Computed values

Calculations on substitutional Zn on the Cu site (site 2 of 2) in triclinic intermetallic BaSrCu (P1) (substituted fraction x = 1/12) with PBEsol yield a cell length a of 4.325 Å, a length of lattice vector b of 7.434 Å, a lattice parameter c of 8.029 Å, a doped-site bond distance d_avg, averaged over the 2 nearest neighbours of 2.466 Å and a ΔV_atom/V_atom of 0.223 %.
Calculations on V2MoSi (P42/mmc) with r2SCAN yield a cell length a of 4.710 Å and a lattice parameter c of 4.839 Å.
With HSE06, we obtain for Ca2CdAsBi (Cmc21) a cell length a of 4.495 Å, a length of lattice vector b of 16.63 Å, a lattice parameter c of 7.724 Å, a ρ_calc of 5.482 g/cc, a mean nearest-neighbor separation of 2.872 Å and a closest atom–atom distance of 2.720 Å.
Calculations on substitutional O on the N site (site 3 of 6) in trigonal tantalum tungsten nitride (TaW2N3) (P3m1) (substituted fraction x = 1/24) with PBEsol yield a cell length a of 2.958 Å, a lattice parameter c of 18.92 Å, a doped-site bond distance d_avg, averaged over the 4 nearest neighbours of 2.119 Å and a ΔV_atom/V_atom of -0.127 %.
With r2SCAN, we obtain for monoclinic intermetallic Hf4Pt3Au (Pm) a cell length a of 5.458 Å, a length of lattice vector b of 4.371 Å and a lattice parameter c of 6.356 Å.
Calculations on substitutional Ca on the Nd site in tetragonal neodymium nickel phosphide (NdNi2P2) (I4/mmm) (substituted fraction x = 1/5) with PBEsol yield a cell length a of 3.863 Å, a lattice parameter c of 9.426 Å, a doped-site bond distance d_avg, averaged over the 16 nearest neighbours of 3.006 Å and a ΔV_atom/V_atom of -0.380 %.
Calculations on substitutional Ta on the vanadium site in V2GaC MAX phase (doped with 25% tantalum) with r2SCAN yield a cell length a of 2.977 Å, a lattice parameter c of 12.96 Å, a doped-site bond distance d_avg, averaged over the 3 nearest neighbours of 2.163 Å and a ΔV_atom/V_atom of 5.548 %.
Calculations on tetragonal intermetallic ScHf4Zn5 (P4/mmm) with r2SCAN yield a cell length a of 3.278 Å, a lattice parameter c of 16.54 Å, a ρ_calc of 10.14 g/cc, a mean nearest-neighbor separation of 2.846 Å and a closest atom–atom distance of 2.841 Å.
Calculations on substitutional Ga on the Ge site (next to 4 Ge) in tetragonal Ge3Si7 (I-4m2) (substituted fraction x = 1/9) with r2SCAN yield a cell length a of 3.882 Å, a lattice parameter c of 27.74 Å, a doped-site bond distance d_avg, averaged over the 4 nearest neighbours of 2.421 Å and a ΔV_atom/V_atom of 0.065 %.
Calculations on substitutional Sb on the Zn site in chalcopyrite ZnSiAs2 (substituted fraction x = 1/16) with r2SCAN yield a cell length a of 5.669 Å, a lattice parameter c of 10.85 Å, a doped-site bond distance d_avg, averaged over the 4 nearest neighbours of 2.756 Å and a ΔV_atom/V_atom of 1.522 %.
With r2SCAN, we obtain for La2Au3CuAl4 (P-4m2) a cell length a of 4.419 Å, a lattice parameter c of 10.41 Å, a ρ_calc of 8.495 g/cc, a mean nearest-neighbor separation of 2.727 Å and an average distance from Cu to its 4 nearest neighbors of 2.552 Å.
Calculations on substitutional Zn on the Cu site (site 1 of 3) in orthorhombic intermetallic Pt3Cu5 (Cmmm) (substituted fraction x = 1/20) with r2SCAN yield a cell length a of 7.256 Å, a length of lattice vector b of 7.565 Å, a lattice parameter c of 3.810 Å, a doped-site bond distance d_avg, averaged over the 12 nearest neighbours of 2.644 Å and a ΔV_atom/V_atom of 0.356 %.